Computed values

Q: What does DFT (PBEsol) give for trigonal Ga₅AlN₅As (P3m1)?
A: The elastic stiffness coefficient c44 is 57.26 GPa, the polycrystalline Poisson's ratio ν (Hill average) is 0.295, the estimated Vickers hardness (empirical correlation) is 10.54 GPa, the longitudinal sound speed in the polycrystalline material is 6.541 km/s, the polycrystalline shear wave velocity is 3.525 km/s and the Debye temperature derived from elastic moduli is 500.6 K.

Q: What does HSE03 give for B11 TiAu?
A: The average DOS within approximately ±0.2 eV of the Fermi level is 0.431 states/eV per atom and the mean carrier speed at the Fermi energy is 4.986 10⁵ m/s.

Q: What does DFT (PBEsol) give for Hf2N2O (I4/mmm) (remark: doubtful)?
A: The phonon thermal conductivity perpendicular to the c-axis at 300 K is 31.07 W/(m K).

Task: estimate the PET-MAD-S 1.6 (machine-learned potential) result for orthorhombic HfTi₂In (Pmmm).
Answer: softest optical mode frequency at q = 0 (negative if unstable) 99.83 cm⁻¹

Task: estimate the DFT (r2SCAN) result for ZnGa2STe2Se (P1).
Answer: average electron effective mass 0.23 m₀

Q: What does MACE-MPA-0 (machine-learned potential) give for tetragonal ReAg₈ (I4/mmm)?
A: The volume is 17.7 Å3/atom.

Task: estimate the hybrid DFT (HSE06) result for monoclinic NaAsTi₂O₆ (C2/m).
Answer: theoretical minimum vertical band gap 3.259 eV

Task: estimate the DFT (r2SCAN) result for hexagonal molybdenum dinitride (P6₃/mmc) (+1.2% uniaxial strain along [11-20]).
Answer: softest optical mode frequency at q = 0 (negative if unstable) 159.0 cm⁻¹, directionally averaged lattice thermal conductivity κL at 300 K 116.8 W/(m K), phonon thermal conductivity perpendicular to the c-axis at 300 K 115.6 W/(m K), lattice thermal conductivity parallel to c (300 K) 119.2 W/(m K) and isotopically pure lattice thermal conductivity κ_pure at 300 K, averaged over x, y and z 160.4 W/(m K)

Task: estimate the hybrid DFT (HSE06) result for cubic Mg₃HgS₄ (P4̄3m) (at 1 GPa).
Answer: theoretical minimum vertical band gap 3.052 eV

Q: What does DFT (PBEsol) give for cubic ZrAuAl (F4̄3m)?
A: The harmonic mean of the directional hole effective masses is 0.244 m₀, the arithmetic mean of the Voigt and Reuss shear moduli is 57.69 GPa, the Young's modulus (Voigt–Reuss–Hill average) is 150.6 GPa, the elastic stiffness coefficient c11 is 191.7 GPa and the elastic stiffness coefficient c12 is 97.15 GPa.

Q: What does G0W0+BSE give for Ti3GeO8 (P-4m2)?
A: The lowest direct exciton binding energy is 1.431 eV, the E_opt (first bright exciton) is 4.820 eV and the refractive index at λ = 589 nm from the Bethe–Salpeter equation is 1.731.

Q: What does hybrid DFT (HSE06) give for orthorhombic Y₂AgSi (Amm2)?
A: The polycrystalline shear wave velocity is 2.925 km/s and the Debye temperature derived from elastic moduli is 335.4 K.

Task: estimate the HISS result for cubic BaCaTiSnO₆ (F4̄3m).
Answer: theoretical E_gap 5.72 eV

Q: What does DFT (r2SCAN) give for Ta2Nb4MoW5 (Cm)?
A: The average DOS within approximately ±0.4 eV of the Fermi level is 0.743 states/eV per atom, the maximum phonon frequency at Γ (simulation cell) is 270.4 cm⁻¹ and the enthalpy of mixing ΔH_mix from the P2/m end members TaNb₂Mo₃ and TaNb₂W₃ is 0.002 meV per atom.

Task: estimate the PET-OMat-S (machine-learned potential) result for orthorhombic MgMn₃STe₃ (Amm2) (remark: not the ground state).
Answer: arithmetic mean of the Voigt and Reuss shear moduli 12.90 GPa, Young's modulus (Voigt–Reuss–Hill average) 35.00 GPa, polycrystalline Poisson's ratio ν (Hill average) 0.356, longitudinal sound speed in the polycrystalline material 3.717 km/s, polycrystalline shear wave velocity 1.756 km/s and Debye temperature derived from elastic moduli 189.4 K

Q: What does DFT (PBEsol) give for tetragonal Sc₃Cu₂Zn (P4/mmm) (-1% uniaxial strain along [110]) (remark: without LO-TO splitting)?
A: The maximum zone-center phonon frequency (no LO-TO splitting) is 236 cm⁻¹.